Crystal, System, Method, Remark, Result
"substrate-free Hf0.5Zr0.5O2 film 3 cation layers thick, cut parallel to the (111) plane of the monoclinic P21/c crystal", "Hf and Zr occupying alternate planes, relaxed in-plane cell vectors, as-cleaved areas used, adsorbate-free", one-shot HSE06 on r²SCAN+rVV10 orbitals and geometries, this method missed its lab check; the k-mesh can miss a band edge, depth of the bulk valence band maximum below the average of the two surface vacuum levels 8.02 eV
free-standing (100) slab of antipolar orthorhombic (Pbca) ZrO2 with 6 cation layers, "orientation given for a 10.1 × 5.3 × 5.1 Å bulk cell, top and bottom each with 1 × (O exchanged for 2 Cl) per 27 Å²", HSE06 on r²SCAN+rVV10 geometries, this method missed its lab check; the k-mesh can miss a band edge, depth of the bulk valence band maximum below the average of the two surface vacuum levels 9.80 eV
"substrate-free HfO2 film 3 cation layers thick, cut parallel to the (110) plane of the tetragonal P42/nmc crystal", "hkl relative to a 3.6 Å × 3.6 Å × 5.2 Å cell, unpassivated", HSE06 on r²SCAN+rVV10 geometries, "not checked against measurements; the film left that phase as it relaxed, and what it became depends on the search; the k-mesh can miss a band edge", mean ionization potential (IP) of the top and bottom surfaces 8.32 eV; mean of the top- and bottom-surface EAs 2.59 eV; theoretical band-gap energy (counting any surface states) 5.73 eV
freestanding Al2O3 thin film with (010) surfaces and 7 cation layers derived from the bulk θ structure (C2/m), "hkl relative to a 11.8 Å × 2.9 Å × 5.6 Å cell, unpassivated", one-shot HSE06 on r²SCAN+rVV10 orbitals and geometries, not checked against measurements; it may have no barrier to the lower form; only metastable; the k-mesh can miss a band edge, mean ionization potential (IP) of the top and bottom surfaces 7.46 eV; mean of the top- and bottom-surface EAs 3.08 eV; theoretical band-gap energy (counting any surface states) 4.38 eV
a free-standing (001) film of 4 cation layers cut from α-PbO2-type (Pbcn) TiO2, "indexed on a 4.5 × 5.5 × 4.9 Å cell, bare", HSE06 on r²SCAN+rVV10 geometries, not checked against measurements; the k-mesh can miss a band edge, mean ionization potential (IP) of the top and bottom surfaces 8.03 eV; mean of the top- and bottom-surface EAs 3.89 eV; theoretical band-gap energy (counting any surface states) 4.14 eV